First-principles data

With DFT (r2SCAN), we obtain for ScCuSe2 (P3m1) a me* in the ab plane of 0.77 m₀ and an electron m* (∥ c) of 1.1 m₀.
Calculations on Ni2Sc2Si (C2/c) with DFT (r2SCAN) yield an abs(CQ) for Ni of 16.8 MHz, a highest nuclear quadrupole resonance frequency of nickel of 8.41 MHz, an electric field gradient Vzz at Si of -1.66 ×10²¹ V/m² and an EFG asymmetry parameter η at the Si site of 0.22.
With r²SCAN+rVV10, we obtain for BiPmK2Se4 (P2/m) (remark: 4f levels left out) a computed energy band gap of 2.22 eV.
With DFT (r2SCAN), we obtain for VTiSi (Pnma) a N(EF) of 0.60 per eV per atom.
Calculations on Li3Tl3PdO8 (R-3m) with DFT (r2SCAN) yield an electric field gradient Vzz at Li of 0.118 ×10²¹ V/m², an EFG asymmetry parameter η at the Li site of 0.91, an abs(CQ) for Li of 0.114 MHz, a highest nuclear quadrupole resonance frequency of lithium of 0.064 MHz, an electric field gradient Vzz at Tl of 20.7 ×10²¹ V/m² and an EFG asymmetry parameter η at the Tl site of 0.01.
With DFT (r2SCAN), we obtain for TaLi2O3 (C2/m) a mh* along b of 1.4 m₀, a hole effective mass at 11° from the a* axis of 1.4 m₀ and a mh at 11° to [001] of 8.2 m₀.
Calculations on CeSr6O8 (Fm-3m) with r²SCAN shifted to the HSE06 gap yield a static index of refraction (electronic only) of 1.79, a high-frequency dielectric constant ε∞ of 3.21, a 589 nm refractive index of 1.82, an Abbe's number of 39, a direct absorption onset at α = 1 μm⁻¹ of 4.98 eV and a computed absorption threshold measured from the band-gap energy of 0.38 eV.
With DFT (r2SCAN), we obtain for PdRuSc6 (I4/mmm) a ħω_p of 2.88 eV, a root-mean-square Fermi velocity of 3.14 ×10⁵ m/s, a ρ·λ of 21.4 ×10⁻¹⁶ Ω m², an ωp,min of 1.88 eV, a maximum plasma frequency of 3.26 eV and a product of resistivity and electron mean free path along the most favourable axis of 17.8 ×10⁻¹⁶ Ω m².